Simulation summary

Task: estimate the DFT-PBE result for TiO2 (Pnma, #62).
Answer: ΔHf -3.05 eV per atom
Experimentally, TiO2 (phase not stated) has a formation enthalpy of -944.7 kJ/mol (298 K).

Q: What does DFT (LDA) give for W2HfMoSe8 (P1, #1) (remark: doubtful: it includes the strain energy of another functional's geometry)?
A: The ΔHf is -0.70 eV per atom.

Q: What does DFT (LDA) give for Ti2NbVSi8 (Pmm2, #25) (remark: doubtful: it includes the strain energy of another functional's geometry)?
A: The ΔHf is -0.54 eV per atom.

Q: What does DFT-r2SCAN give for AgAu (P4/mmm) (remark: doubtful: it includes the strain energy of another functional's geometry)?
A: The ΔHf is -0.07 eV per atom.
Experiment gives Ag0.5Au0.5 (alloy, Fm-3m) a formation enthalpy of -0.95 kcal/mol (solid solution).